Computed values

PET-OMat-S (machine-learned potential) predicts that Ni2AgCu5 (C2/m) (remark: without LO-TO splitting) has a top optical phonon of 268 cm-1.
MACE-MPA-0 (machine-learned potential) predicts that CuAgP2O4 (P1, #1) (remark: without LO-TO splitting) has a top optical phonon of 1004 cm-1.
SevenNet-l3i5 (machine-learned potential) predicts that CuAgGeS3 (Cm, #8) (remark: without LO-TO splitting) has a top optical phonon of 367 cm-1.
HSE06+D3(BJ) gives C7H12Cl6N6O6 (C2, #5) (3 GPa) (remark: without LO-TO splitting) a top optical phonon of 3813 cm-1.